Compound & Space group & Functional & Remark & −ΔE_rxn for O2 uptake [eV per molecule] \\
\hline
HgAs2S4 & P1, triclinic & r2SCAN & the crystal is unstable & 3.77 \\